DFT results

DFT (r2SCAN) predicts that a neutral C vacancy (site 4 of 5) in Si6C5Ge (Pm) (24-atom cell) has a mean outward displacement of first-shell atoms from the defect site of -0.028 Å and a maximum change in position of a host atom of 0.272 Å. PET-OMat-S (machine-learned potential) predicts that SrPb2Te2Se (C2) has a Γ-point frequency of the computational cell's topmost phonon branch of 137.5 cm^-1 and an alloy formation enthalpy from the Immm parent compounds SrPb₂Te₃ and SrPb₂Se₃ of 12.53 meV per atom. BEEF-vdW gives a neutral In-on-S antisite (site 2 of 2) in Sc6InS4 (P21/m) (44-atom cell, from the pure elements) (remark: doubtful: it includes the strain energy of another functional's geometry) a defect formation enthalpy ΔHf of 4.5 eV. N12 predicts that Li_Mo in MoTaN (P4/nmm) (dopant: Li, 25%) has a density of electronic states g(E) within roughly 0.4 eV on either side of the Fermi level of 0.423 states/eV per atom. HISS gives Ga₆Co₄TiSc (Amm2) a calculated Eg of 0.0 eV. r²SCAN+rVV10 predicts that neutral Pt_Si (5-fold site) in PtBaSi₃ (I4mm) (25 atoms per supercell, pure elements as reference) (remark: doubtful: it includes the strain energy of another functional's geometry) has a defect formation enthalpy ΔHf of -1.1 eV. PET-OMat-S+D3(BJ) (machine-learned potential) predicts that SnCdNaKS₄(100) surface (I4̄) (film thickness 7.0 Å) has a surface energy of 0.4 J/m^2. r²SCAN+rVV10 predicts that WMoAgLaO₈ (I4̄) (remark: doubtful: it includes the strain energy of another functional's geometry) has an E_f of -2.5 eV/atom. DFT (r2SCAN) predicts that the (010) surface of Rb4IrO4 (C2/m) (12.9 Å film) (remark: doubtful: two programs disagree under PBEsol) has a largest atomic spin magnetic moment of 1.345 μB. r²SCAN+rVV10 predicts that Cd_In (site 3 of 5) in Ga₃In₅Se₅S₃ (Cm) (dopant: Cd, 10%) (remark: doubtful: the moment doesn't fit the electron count, so bands are partly filled on this k-mesh) has a net spin magnetization integrated over the cell of 0.577 μB and a largest atomic spin magnetic moment of 0.037 μB. DFT (r2SCAN) predicts that a (112̄0) thin film of MoScC₂ (approximately 8 Å thick, indexed in the ordered unit cell, with Y on the outermost Sc sites) has a total magnetic moment per atom of 0.1 μB per atom. DFT (r2SCAN) gives InHf₄C₂As (P6̄m2) an E_f of -1.0 eV/atom. DFT-PBEsol gives Y3MnAu5 (R-3) a density of electronic states g(E) within roughly 0.4 eV on either side of the Fermi level of 0.612 states/eV per atom, a spin polarization around the Fermi energy of -9.51 % and a largest atomic spin magnetic moment of 3.914 μB. SG4 gives CdPb₃S₄(100) surface (Imm2) (film thickness 10.1 Å) a CBM depth below vacuum of 4.0 eV. HISS+SOC predicts that Hg₂CdSTe₂(100) surface (Imm2) (film thickness 4.5 Å) has an ionization potential (IP) of 5.7 eV. hybrid DFT (HSE06) predicts that As_O (site 3 of 4) in mullite-type Al₄Bi₂O₉ (1 in every 18 substituted) (remark: doubtful: it includes the strain energy of another functional's geometry) has a ΔE_sub of 7.8 eV. DFT (r2SCAN) gives Mo₂Ti₂S₇Te (P3m1) a density of electronic states g(E) within roughly 0.4 eV on either side of the Fermi level of 0.300 states/eV per atom, a spin polarization around the Fermi energy of 25.29 % and a largest atomic spin magnetic moment of 0.491 μB. DFT-PBEsol gives K4Cd2PbSn (Amm2) a VRH shear modulus G of 8.61 GPa, a modulus of elasticity (Hill average) of 21.62 GPa, a Γ-point frequency of the computational cell's topmost phonon branch of 177.9 cm^-1, an isotropic Poisson ratio (VRH) of 0.255, a longitudinal acoustic velocity (polycrystalline average) of 2.568 km s⁻¹ and an isotropic aggregate VS of 1.472 km s⁻¹. AM05 predicts that the (010) surface of LaPdCuSn2 (P21/m) (8.9 Å film) has a density of electronic states g(E) within roughly 0.2 eV on either side of the Fermi level of 0.651 states/eV per atom. DFT-PBEsol predicts that Ir₂YO₆(112̄0) surface (P3̄1m) (film thickness 10.4 Å) (remark: not the ground state; doubtful) has a surface energy of 1.4 J/m^2. DFT-PBEsol predicts that Co2Pt2Ni5 (C2/m) has a bulk modulus of 241 GPa. Stillinger-Weber (force field) predicts that CdHg3S4 (Amm2) has a V/N of 27 A^3/atom. DFT-PBEsol gives SrAu2SnSe2S2 (C2) (remark: doubtful) a CBM effective mass of 0.40 m₀. r²SCAN+rVV10 gives NiSr₂H₅(100) surface (I4mm) (film thickness 5.2 Å) a density of electronic states g(E) within roughly 0.2 eV on either side of the Fermi level of 0.400 states/eV per atom.